{"formula": "subsurface S interstitial in Rh(110)", "case": "1.6 S atoms/nm², lowest-energy site 2.15–4.3 Å below the surface", "xc": "BEEF-vdW on rescaled rev-vdW-DF2 geometries", "remark": "the same calculation in rev-vdW-DF2 missed its lab check on pure metals; metastable, as a structure with a displaced host atom lies lower", "absorption energy (μ_S = E(H2S) − E(H2), gas-phase references, exothermic negative) [eV]": 1.98, "E − E(S on surface) [eV]": 4.08}